Q: What does r²SCAN give for SrScHf2N4 (space group R-3m)?
A: The shear modulus is 150 GPa and the Young's modulus is 360 GPa.

Task: estimate the r²SCAN result for Sc3C2 (space group C2/m).
Answer: shear modulus 69 GPa and Young's modulus 169 GPa

Q: What does r²SCAN give for ordered Cs0.25Rb0.75BaZrNbO6 (space group P-43m)?
A: The shear modulus is 92 GPa and the Young's modulus is 229 GPa.

Task: estimate the r²SCAN result for Ti5TaW3 (space group P31m).
Answer: shear modulus 66 GPa and Young's modulus 177 GPa

Task: estimate the r²SCAN result for Li3TaO4 (space group Pmn21).
Answer: shear modulus 31 GPa and Young's modulus 80 GPa

Task: estimate the r²SCAN+rVV10 result for MgSc2Te4 (space group Pnma).
Answer: shear modulus 23 GPa and Young's modulus 59 GPa

Q: What does r²SCAN give for BiAsO4 (space group P21/m)?
A: The shear modulus is 31 GPa and the Young's modulus is 76 GPa.

Q: What does r²SCAN give for LiMg3Pt2Ga2 (space group P3m1)?
A: The shear modulus is 38 GPa and the Young's modulus is 99 GPa.

Task: estimate the r²SCAN+rVV10 result for Ba4Au2Br (space group R-3m).
Answer: shear modulus 6 GPa and Young's modulus 16 GPa

Task: estimate the r²SCAN result for Mn4SiP3 (space group Pm).
Answer: shear modulus 108 GPa and Young's modulus 245 GPa

Task: estimate the r²SCAN+rVV10 result for BaNd18Te21 (space group P-62m).
Answer: shear modulus 17 GPa and Young's modulus 45 GPa

Task: estimate the r²SCAN+rVV10 result for Rb4Y2ZnHfO8 (space group Cmce).
Answer: shear modulus 48 GPa and Young's modulus 123 GPa

Task: estimate the r²SCAN result for PrRhGe2 (space group Cmcm).
Answer: shear modulus 42 GPa and Young's modulus 111 GPa

Task: estimate the r²SCAN+rVV10 result for DySF (space group P4/nmm).
Answer: shear modulus 67 GPa and Young's modulus 171 GPa

Q: What does r²SCAN+U give for Cs2NaCeF6 (space group Fm-3m)?
A: The shear modulus is 18 GPa and the Young's modulus is 47 GPa.

As measured, TiNi (phase not stated) has a shear modulus of 27 GPa (parent (austenite) phase). As measured, TiNi (phase not stated) has a Young's modulus of 82 GPa.
Task: estimate the r²SCAN result for B33 TiNi.
Answer: shear modulus 45 GPa and Young's modulus 124 GPa

Q: What does r²SCAN+U give for Cu2Mg7O9 (space group I4/mmm)?
A: The shear modulus is 109 GPa and the Young's modulus is 267 GPa.

Task: estimate the r²SCAN result for W2NiRhB2 (space group Pmn21).
Answer: shear modulus 157 GPa and Young's modulus 407 GPa

Q: What does r²SCAN+U+rVV10 give for Fe2O(NO3)4 (space group Fdd2)?
A: The shear modulus is 7 GPa and the Young's modulus is 19 GPa.

Task: estimate the r²SCAN result for Pt13B2 (space group P-1).
Answer: shear modulus 61 GPa and Young's modulus 170 GPa

Task: estimate the r²SCAN+rVV10 result for MnSb10Te7 (space group P-3m1).
Answer: shear modulus 25 GPa and Young's modulus 62 GPa

Q: What does r²SCAN give for MnFe2Co3 (space group P-3m1)?
A: The shear modulus is 127 GPa and the Young's modulus is 317 GPa.

Task: estimate the r²SCAN result for Nb3Co2Au3 (space group P4/mmm).
Answer: shear modulus 44 GPa and Young's modulus 121 GPa

Q: What does GGA-PBEsol give for RbTlCa6Nb16O32 (space group P1)?
A: The shear modulus is 60 GPa and the Young's modulus is 157 GPa.